Simulation summary

[SevenNet-l3i5 (machine-learned potential)] Heusler FeCo2Ge, Mg substituting for Co, 1 out of 16: substitution energy = 0.94 eV
[MACE-MPA-0 (machine-learned potential)] Cd3Zn5S5Se3 (space group Pm, No. 6), P substituting for Se (next to 3 Cd and 1 Zn), 1 out of 6: substitution energy = 1.26 eV
[MACE-MPA-0 (machine-learned potential)] fluorite-type NpH2, Zr substituting for Np, 1 out of 8 (remark: not the ground state): substitution energy = -1.09 eV
[r2SCAN+rVV10] Ti4WRu3 (space group P4/mmm, No. 123), Zr substituting for Ti (8-fold site), 1 out of 16: substitution energy = 0.56 eV
[r2SCAN meta-GGA] SnGe3 (space group P-6m2, No. 187), Ga substituting for Ge (site 4 of 6), 1 out of 36: substitution energy = 0.17 eV
[DFT (PBEsol)] Nb6WIr (space group Amm2, No. 38), Ti substituting for Nb (site 1 of 4), 1 out of 24: substitution energy = 0.10 eV
[r2SCAN meta-GGA] Mn3SnGe2 (space group P6/mmm), Al substituting for Sn, 1 in 6: substitution energy = -0.07 eV
[HSE06 hybrid DFT] CsRb2IrO4 (space group I-4m2, No. 119), S substituting for O, 1 out of 16: substitution energy = 1.64 eV
[HSE06 hybrid DFT] BaIrO3 (space group C2/c, No. 15), Br substituting for O (site 5 of 5), 1 out of 18 (remark: doubtful: it includes the strain energy of another functional's geometry): substitution energy = 2.52 eV
[r2SCAN+SOC] MgScIrPt (space group P4mm, No. 99), Cd substituting for Mg, 1 out of 8 (remark: doubtful: it includes the strain energy of another functional's geometry): substitution energy = 1.10 eV
[DFT (PBEsol)] In5AlN5As (space group P3m1), Ge substituting for Al, 1 in 4: substitution energy = 2.86 eV
[r2SCAN meta-GGA] Bi2Ge3O9 (space group P63/m, No. 176), Ni substituting for Ge, 1 out of 6: substitution energy = 4.60 eV